Computed values

According to r2SCAN, F on O's site next to Na on Zn's site in wurtzite ZnO in P63mc (charge 0) (remark: such values missed their lab check, which had only other elements) has a ΔEB(Zn 2p) relative to the perfect crystal (initial state, mean of 3 atoms 2.6 Å from the defect centre) of 0.54 eV, an initial-state chemical shift of the zinc 2p binding energy for one atom 3.4 Å from the centre of the defect, referenced to the perfect lattice of -0.17 eV and a ΔEB(Zn 2p) relative to the perfect crystal (initial state, mean of 2 atoms 4.2 Å from the defect centre) of -0.22 eV.